Calculated properties

LiLaPd6B (space group F-43m), element: Li | r2SCAN, harmonic | r2SCAN rms vibrational amplitude of Li per Cartesian direction at 298 K: 0.145 angstrom